With PBEsol, we obtain for HfSnSi<sub>2</sub>O<sub>8</sub> (#71) (remark: doubtful: the cell and its end members may not have kept one structure) an energy of mixing from SnSiO4 and HfSiO4 in the Cmmm structure of 6.900 meV/atom.